Q: What does r2SCAN+rVV10 give for the reaction O-H* + MoF6 → O-MoF5* + HF at a full inhibitor layer of butylphosphonic acid (bound by BuPO3H2 + OH* → PC4H10O3* + H2O; 3.4 per nm²) on amorphous SiO2 with 4.1 OH per nm² (1.45 nm² cell) (remark: not checked against measurements; one patch of a glass that a learned potential made; the slab has a lower form)?
A: The TS energy relative to separated reactants is 1.75 eV, the E_a from the adsorbed state is 2.73 eV, the E(adsorbed products) − E(separated reactants) is 1.19 eV and the ΔE_rxn (separated reactants → separated products) is 1.24 eV.

Task: estimate the HSE06-D3(BJ)//r2SCAN+rVV10 result for the reaction [C2H5O]* + Hf(NMe2)4 → NMe2* + [C2H5O]Hf(NMe2)3 (Hf(NMe2)4 = tetrakis(dimethylamido)hafnium) at a full inhibitor layer of ethanol (bound by EtOH + OH* → C2H5O* + H2O; 5.9 per nm²) on a-HfO2 (6.7 OH/nm²) (1.19 nm² supercell) (remark: not checked against measurements; from a constrained structure, not a true saddle; one patch of a glass that a learned potential made).
Answer: TS energy relative to separated reactants 1.71 eV and E_a from the adsorbed state 2.63 eV

Q: What does r2SCAN+rVV10 give for the reaction O-H* + Hf(NMe2)4 → O-Hf(NMe2)3* + HNMe2 (Hf(NMe2)4 = tetrakis(dimethylamido)hafnium) at a full inhibitor layer of aniline (bound by aniline + OH* → C6H6N* + H2O; 4.5 per nm²) on amorphous Al2O3 with 7.2 OH per nm² (1.11 nm² cell) (remark: not checked against measurements; from a constrained structure, not a true saddle; one patch of a glass that a learned potential made; the slab has a lower form)?
A: The TS energy relative to separated reactants is 9.33 eV and the E_a from the adsorbed state is 10.04 eV.

Task: estimate the rev-vdW-DF2//r2SCAN+rVV10 result for the reaction MoCl5 → MoCl4* + Cl* at a full inhibitor layer of pivalic acid (bound by tBuCOOH → C5H9O2* + ½ H2; 3.9 per nm²), less one molecule per cell, on clean TiN(100) (1.78 nm² supercell) (remark: not checked against measurements).
Answer: TS energy relative to separated reactants -0.59 eV and change in transition-state energy due to the inhibitor (inhibited − uninhibited, most favorable site on each) 4.23 eV

Q: What does r2SCAN+rVV10 give for the reaction Hf(NMe2)4 → Hf(NMe2)3* + NMe2* (Hf(NMe2)4 = tetrakis(dimethylamido)hafnium) at a full inhibitor layer of methanesulfonic acid (bound by MeSO3H → CH3SO3* + ½ H2; 6.1 per nm²), less one molecule per cell, on bare W(110) (1.48 nm² cell) (remark: not checked against measurements; a lower path may exist; from a constrained structure, not a true saddle; the inhibitors move aside, over an unknown barrier)?
A: The TS energy relative to separated reactants is 2.67 eV and the change in transition-state energy due to the inhibitor (inhibited − uninhibited, most favorable site on each) is 6.25 eV.

Task: estimate the rev-vdW-DF2//r2SCAN+rVV10 result for the reaction CoCp2 → Co(C5H5)* + C5H5* (CoCp2 = bis(cyclopentadienyl)cobalt) on pristine Co(0001) (0.84 nm² supercell) (remark: r2SCAN+rVV10 missed its lab check on barriers; from a constrained structure, not a true saddle).
Answer: TS energy relative to separated reactants -0.86 eV

Q: What does rev-vdW-DF2//r2SCAN+rVV10 give for the reaction Hf(NMe2)4 → C8H23HfN4* + H* (by C-H scission; Hf(NMe2)4 = tetrakis(dimethylamido)hafnium) at a full inhibitor layer of trimethylamine (bound by NMe3 → C3H8N* + ½ H2; 3.2 per nm²), less one molecule per cell, on pristine Ru(0001) (1.57 nm² supercell) (remark: not checked against measurements)?
A: The TS energy relative to separated reactants is -0.08 eV, the E_a from the adsorbed state is 0.79 eV, the change in transition-state energy due to the inhibitor (inhibited − uninhibited, most favorable site on each) is 2.76 eV and the E(adsorbed products) − E(separated reactants) is -0.73 eV.

Q: What does rev-vdW-DF2//r2SCAN+rVV10 give for the reaction Mo(cht)(CO)3 → Mo(cht)(CO)2* + CO (Mo(cht)(CO)3 = tricarbonyl(cycloheptatriene)molybdenum) at a full inhibitor layer of acetylacetone (enol) (bound by Hacac + NH2* → C5H7O2* + NH3; 3.4 per nm²) on a-Si3N4 with 4.3 NH2/nm² and 4.3 NH/nm² (1.16 nm² supercell) (remark: not checked against measurements; from a constrained structure, not a true saddle; its edge-sharing tetrahedra may be unusually reactive; one patch of a glass that a learned potential made; the slab has a lower form)?
A: The TS energy relative to separated reactants is 5.90 eV, the E_a from the adsorbed state is 6.48 eV and the change in transition-state energy due to the inhibitor (inhibited − uninhibited, most favorable site on each) is 5.17 eV.

Q: What does r2SCAN+rVV10 give for the reaction Si-N + H2O → Si-OH + H-N of one molecule with one Si-N bond in hydrogenated amorphous silicon carbonitride (SiCN:H) with 39% H (modelled as Si36N22C28H54) (at one 1.75 Å bond picked for a low transition state, with the attacked Si bonded to 1 H and 3 N, and the leaving N to 3 Si at angles of 113° and 122° to the bond) (remark: barely checked against measurements; the glass is a bond-switching model; probably about 0.2 eV too low, to judge by coupled cluster on molecules; the highest of 2 saddles)?
A: The reaction barrier measured from the free molecule and the empty glass is 0.49 eV and the E_TS − E(lowest state of the molecule beside the bond) is 0.88 eV.

Q: What does r2SCAN+rVV10 give for the reaction Mo(NMe2)4 → C8H23MoN4* + H* (by C-H scission; Mo(NMe2)4 = tetrakis(dimethylamido)molybdenum) at a full inhibitor layer of acetic acid (bound by AcOH → C2H3O* + O* + ½ H2; 3.9 per nm²) on pristine Mo(110) (1.54 nm² supercell) (remark: not checked against measurements; an unconfirmed saddle)?
A: The TS energy relative to separated reactants is 0.07 eV and the change in transition-state energy due to the inhibitor (inhibited − uninhibited, most favorable site on each) is 4.01 eV.

Q: What does r2SCAN on r2SCAN+rVV10 geometries give for the reaction Si-O + NH3 → Si-NH2 + H-O of one molecule with one Si-O bond in amorphous Si42C10O64 cell representing H-free SiOC with 9 at.% C (one site selected for a low-lying transition state and product, d(Si–O) = 1.68 Å, ∠Si–O–Si = 125°, attacked Si with 3 O and 1 C neighbors, leaving O with 2 Si) (remark: barely checked against measurements; the glass is a bond-switching model; probably about 0.2 eV too low, to judge by coupled cluster on molecules)?
A: The reaction barrier measured from the free molecule and the empty glass is -0.11 eV and the E_TS − E(lowest state of the molecule beside the bond) is 0.53 eV.

Q: What does optB88-vdW//r2SCAN+rVV10 give for the reaction Hf(NMe2)4 → Hf(NMe2)3* + NMe2* (Hf(NMe2)4 = tetrakis(dimethylamido)hafnium) at a full inhibitor layer of aniline (bound by aniline → aniline*; 1.8 per nm²) on bare Pt(111) (1.67 nm² cell) (remark: not checked against measurements; an unconfirmed saddle; the inhibitors move aside, over an unknown barrier)?
A: The TS energy relative to separated reactants is 0.38 eV, the E_a from the adsorbed state is 1.68 eV and the change in transition-state energy due to the inhibitor (inhibited − uninhibited, most favorable site on each) is 3.04 eV.